According to ωB97M-V//r2SCAN+rVV10, atomic H adsorbed on α-cristobalite SiO2(101) with 4.9 Cl per nm² (0.61 adsorbates per nm²) (remark: not checked against measurements) has an E_slab+ads − E_slab − E_ads,free of 0.03 eV and a binding energy relative to ½ H2 (negative = more stable than ½ H2) of 2.38 eV.
According to r2SCAN+rVV10, GaEt3 adsorbed on bare TiN(100) (coverage 0.86 per nm², intact) (remark: this method missed its lab check) has an E_slab+ads − E_slab − E_ads,free of -1.73 eV.